First-principles data

compound & symmetry & case & method & remark & result \\
\hline
BaSnO3 perovskite & - & film orientation: (111), biaxial strain: 0%, SG: R-3c, axes: pseudocubic a ≤ b ≤ c, T: 0 K, single domain, constant strain & DFT-LDA & not checked against measurements; its symmetry isn't settled & smallest eigenvalue of the static dielectric tensor 20.1; intermediate principal static dielectric constant 20.3; static relative permittivity εr (maximum principal value) 20.8 \\
non-crystalline In-Zn oxide of metal composition In:Zn = 1:3 & - & O atom (bonded to 1 In and 3 Zn; 3.72 Å from the defect) at interstitial H (charge +1; as a hydroxyl; nearest metals Zn at 2.5 Å, Zn at 2.5 Å, Zn at 2.6 Å, Zn at 2.6 Å and Zn at 2.6 Å) & HSE06 on r2SCAN geometries & such values missed their lab check; a learned potential made the glass; includes a lasting rearrangement of the glass & ¹⁷O quadrupole coupling C_Q (eQV_zz/h) -3.58 MHz \\
In-Ga-Zn oxide (amorphous, 1:1:2 metal atomic ratio) & - & Ga atom (bonded to 4 O; 2.60 Å from the defect) at interstitial H (charge -1; as H on metal; nearest metals Zn at 1.7 Å, In at 2.1 Å, Zn at 2.3 Å, Ga at 2.6 Å and In at 3.2 Å) & LAK on r2SCAN geometries & such values missed their lab check; a learned potential made the glass; usually not the lowest form at this charge & nuclear quadrupole coupling constant C_Q of ⁷¹Ga -12.5 MHz \\
w-ZnO:Mg with Mg at 75% of cation sites & - & no applied stress, one SQS realization with cell contents Mg36Zn12O48 & DFT-LDA & not checked against measurements & unit-cell dimension a 3.236 Å; lattice parameter c 5.041 Å \\
SiCl4 on the unpassivated (111) face of bixbyite-phase In2O3 & - & coverage 0.56 per nm², reacted: split into SiCl3 (on O) and Cl (on In), 1 Si-Cl bond opened & r2SCAN+rVV10 & not checked against measurements; other products may be lower & ΔE_ads, reactive, from the gas phase (exothermic < 0) -3.28 eV \\
zinc-blende SiGe & F-43m & P on Si's site next to interstitial H, an ordered alloy, charge +1, spin 1/2, about C3v symmetry, nucleus: Ge with 4 Si at 2.39 to 2.40 Å, 8.27 Å from the atom with the most spin, mean of 3 alike & HSE & this charge is never the stable one & spin density integrated over the atom's Voronoi cell 0.007 electrons; atomic s spin population ρs (PAW sphere) 0.002 electrons; p-orbital spin population in the atom's PAW sphere 0.002 electrons \\
gaseous SiF3(NEtMe) & - & name: (ethylmethylamino)trifluorosilane & ωB97X-D3(BJ) & - & net Hirshfeld charge on the Si atom 0.59 e; Hirshfeld (stockholder) charge of each F atom -0.19 e; stockholder (Hirshfeld) charge on the ethyl(methyl)amido ligand -0.02 e \\
two-atom system of uncharged Mg and Sn in free space & - & lowest state found, classical two-body scattering using the repulsive portion of V(R), COM collision energy & scalar-relativistic MP2 & not checked against measurements; less sure, as one determinant describes the pair poorly & σm at 300 eV 2.27 Å²; σm at 1000 eV 1.12 Å²; σm at 3000 eV 0.530 Å² \\
non-crystalline Ga-Zn oxide of metal composition Ga:Zn = 2:1 & - & O atom (of a hydroxyl; neighbours Ga at 1.98 Å (which has 4 O), Zn at 2.04 Å (4 O), Zn at 2.05 Å (4 O); H at 0.974 Å; 0.97 Å from the defect) at an O vacancy holding two H (charge +2; as one H on metal and a hydroxyl; the missing O was bonded to 3 Ga; nearest metals Ga at 1.6 Å, Ga at 2.0 Å, Ga at 2.3 Å, Zn at 3.1 Å and Ga at 3.2 Å) & LAK ΔSCF on r2SCAN geometries & a learned potential made the glass; without the cell's charged background, about 0.2 eV higher per unit of positive charge & XPS chemical shift ΔEb of the O 1s level relative to its mean in the defect-free film 2.14 eV \\
the gas-phase dissociative electron attachment e⁻ + Hf(SiH3)Cl3 → Hf(SiH3)Cl2⁻ + Cl & - & - & CCSD(T)//ωB97X-D3(BJ) & not checked against measurements; a ground state's spin is unsure & reaction threshold energy from thermochemistry at 0 K 4.07 eV \\
a 3-atom Mg cluster on bare cubic TaN(100), distorted & - & lowest form found, unreacted with the surface & GGA-PBEsol & the same calculation in r2SCAN+rVV10 missed its lab check; a soft, vacancy-free slab, unlike the real crystal & per-atom dissociation energy of the supported cluster into isolated adatoms 0.39 eV; energy to remove one atom from the cluster as an isolated adatom 0.62 eV; per-atom energy with the bulk metal as zero 0.09 eV; energy released per atom on forming the adsorbed cluster from free gas-phase atoms (positive if exothermic) 1.63 eV \\
Mo(NH)F* decomposition to MoNF* + H* over Mo/N-terminated β-Mo2N(001) & - & - & r2SCAN+rVV10//rev-vdW-DF2 & the same calculation in rev-vdW-DF2 missed its lab check & energy barrier for the surface reaction from the adsorbed initial state 1.23 eV \\
YNi4Si & Cmmm & with the a axis shorter than b & r2SCAN+SOC & not checked against measurements & resistivity–mean free path product for transport along a, constant-λ approximation 15.0 ×10⁻¹⁶ Ω m²; resistivity–mean free path product for transport along b, constant-λ approximation 9.56 ×10⁻¹⁶ Ω m²; resistivity–mean free path product for transport along c, constant-λ approximation 10.4 ×10⁻¹⁶ Ω m²; orientation-averaged ρ₀λ figure of merit in the constant-mean-free-path approximation 11.2 ×10⁻¹⁶ Ω m² \\
the gas-phase reaction AsEtCl2 → AsCl2 + Et & - & - & a collision-limit estimate on PBE0-D3(BJ) & not checked against measurements & log10 of the upper limit to the high-pressure-limit rate constant (s⁻¹) at 200 °C -7.4; log10 of the upper limit to the high-pressure-limit rate constant (s⁻¹) at 300 °C -2.6; log10 of the upper limit to the high-pressure-limit rate constant (s⁻¹) at 400 °C 0.7 \\
monoclinic zirconium(IV) oxide & P21/c, monoclinic & N in an interstitial position (N_{i}), charge state -2, total spin 1/2, approximate point group C1 & DD-PBE0 on HSE06 geometries & this charge is never the stable one & sum of N atomic spin populations 0.74 electrons; sum of O atomic spin populations 0.28 electrons; sum of Zr atomic spin populations -0.01 electrons \\
gaseous Mn(iPr-amd)⁻ & - & sextet, anion of: (N,N'-diisopropylacetamidinato)manganese & ωB97X-D3(BJ) & - & minimum center–ligand bond length r(Mn–N) 2.241 Å; longest Mn–N distance from the central atom to a ligand 2.258 Å; bond angle ∠(N–Mn–N) 59 degrees \\
aqueous cleavage of the Ge-Ge bond of GeH3-GeH3 (a cluster model of germanium) by F⁻ & - & 1 M etchant, +3 explicit H2O, direct reaction, no adduct formed & B3LYP-D4/C-PCM & this method missed its lab check; ωB97M-V's barriers for Ge and SiGe are far above those from measured etch rates & Gibbs free energy at 25 °C of the upper point relative to the lower point (points taken from the ωB97M-V barrier) 161.4 kJ/mol \\
two-atom system of uncharged He and Sr in free space & - & lowest state found, classical two-body scattering using the repulsive portion of V(R), COM collision energy & scalar-relativistic CCSD(T) & not checked against measurements & σm at 100 eV 1.70 Å²; σm at 300 eV 0.810 Å²; σm at 1000 eV 0.299 Å²; σm at 3000 eV 0.103 Å² \\
CF3COOH on α-cristobalite SiO2(101) with 2.4 trimethylsiloxy and 2.4 OH groups per nm² & - & coverage 0.61 per nm², reacted: C3H4O2F3 (with CH3 from the surface, on Si) & RPBE-D3//r2SCAN+rVV10 & not checked against measurements; one of several forms of this termination; other products may be lower & ΔE_ads, reactive, from the gas phase (exothermic < 0) -1.21 eV \\
TiSi2 & Fddd & randomly placed Ti vacancies, 2.9 per 100 lattice sites, or 9% of the Ti sites & GGA-PBEsol & - & D_calc 4.04 g/cm^3; volume dilatation referred to a perfect lattice of as many sites (uncertain by no less than 0.5 percentage points) -0.7 % \\
GaN (wurtzite), Mg content 16.7% and Zr content 16.7% of cation sites & - & (0001) film, 0% epitaxial strain, one Ga32Mg8Zr8N48 SQS supercell & GGA-PBEsol & the same calculation in r2SCAN+rVV10 missed its lab check & ε∞ perpendicular to c 6.28; ε∞,∥ 6.49 \\
4H-carborundum & - & substitutional Be impurity at the Si site neighboring H in an interstitial position (Be_{Si}–H_{i}), 4H polytype, charge -1, nearly C3v symmetry & RPBE at r2SCAN's lattice & - & hydrogen–carbon bond distance in the defect center 1.082 Å; beryllium–hydrogen bond distance in the defect center 1.559 Å \\
gas-phase reaction ZnH(OMe) → ZnH2 + HCHO & - & - & CCSD(T)//PBE0-D3(BJ) & not checked against measurements & ΔrH(298 K) 129.5 kJ/mol \\
antipolar orthorhombic (Pbca) HfO2 with Al on 6.25% of the cation sites and compensating vacancies on 1.56% of the O sites & - & clamped to the polar phase's (111) plane at +2% biaxial strain, in its own lowest orientation, one quasi-random Hf30Al2O63 cell & r2SCAN+rVV10 & - & mean Al charge state from Bader partitioning, positive for electron loss 2.59 e; mean Hf charge state from Bader partitioning, positive for electron loss 2.73 e; mean O charge state from Bader partitioning, positive for electron loss -1.38 e \\
the asymmetric 48.9° grain boundary (1 -4 0)/(-10 -2 7) (Σ51) in bcc Nb & - & - & r2SCAN + Landauer transport & this method missed its lab check; may depend on the cell's size; a form of nearly equal energy has another resistance & specific resistance 0.740 fΩ m²; average electron reflection coefficient, incident from the (1 -4 0) grain 59.1 %; average electron reflection coefficient, incident from the (-10 -2 7) grain 57.9 %; Landauer conductance per unit cross-sectional area 0.7908 ×10¹⁵ S/m² \\
the gas-phase ion-pair formation e⁻ + AcOtBu → (CH3)3COC(O)CH2⁺ (rearranged) + H⁻ + e⁻ & - & parent molecule: tert-butyl acetate & PBE0-D3(BJ)//ωB97X-D3(BJ) & not checked against measurements & reaction threshold energy from thermochemistry at 0 K 11.32 eV \\
two-atom system of uncharged B and Fe in free space & - & lowest-energy state found, with respect to the isolated atoms & scalar-relativistic ωB97M-V & not checked against measurements & pair potential V(r) at r = 0.1 Å 9350.8 eV; pair potential V(r) at r = 0.125 Å 6534.9 eV; pair potential V(r) at r = 0.15 Å 4781.1 eV; pair potential V(r) at r = 0.2 Å 2758.6 eV; pair potential V(r) at r = 0.25 Å 1699.7 eV; pair potential V(r) at r = 0.3 Å 1107.0 eV \\
CNC(CH3)NC on Co/Si-terminated CoSi(100) & - & - & rev-vdW-DF2 & this method missed its lab check & formation energy w.r.t. CH4(g) + NH3(g) + H2(g) 6.21 eV \\
gas-phase dissociative electron attachment e⁻ + SiH2(NHtBu)2 → SiH2(NHtBu) + NHtBu⁻ & - & - & ωB97M-V//ωB97X-D3(BJ) & not checked against measurements & reaction threshold energy from thermochemistry at 0 K 3.63 eV \\
In-Ga-Zn oxide (amorphous, 2:1:1 metal atomic ratio) & - & Zn atom (bonded to 4 O at 1.94 to 2.00 Å), pristine, quenched model 1 & r2SCAN with semicore states & such values missed their lab check; a learned potential made the glass & nuclear quadrupole coupling constant C_Q of ⁶⁷Zn 17.8 MHz \\
amorphous In-Ga-Zn oxide (In:Ga:Zn = 3:1:1) & - & O atom (bonded to 2 In and 1 Ga; 2.75 Å from the defect) at interstitial H (charge -1; as a hydroxyl; nearest metals In at 2.5 Å, Zn at 2.7 Å, In at 2.7 Å, In at 2.8 Å and Zn at 3.1 Å) & HSE06 on r2SCAN geometries & such values missed their lab check; a learned potential made the glass; it may ionize in a larger cell; metals trap two of the electrons, and in HSE06 such forms are almost never as stable as charge +1 & ¹⁷O quadrupole coupling C_Q (eQV_zz/h) 3.24 MHz \\
clean (0001) surface of ruthenium & - & reaction [C6H15O3Si]* + Hf(NEtMe)4 → NEtMe* + [C6H15O3Si]Hf(NEtMe)3* (Hf(NEtMe)4 = tetrakis(ethylmethylamido)hafnium) at a full inhibitor layer of trimethoxy(propyl)silane (bound by Si(nPr)(OMe)3 → SiC6H15O3* + ½ H2; 1.9 per nm²), 1.57 nm² supercell & r2SCAN+rVV10 & not checked against measurements & energy of the transition state with respect to the separated reactants 1.79 eV; energy barrier with respect to the adsorbed state 2.70 eV; reaction energy from the separated reactants to the adsorbed products -0.09 eV \\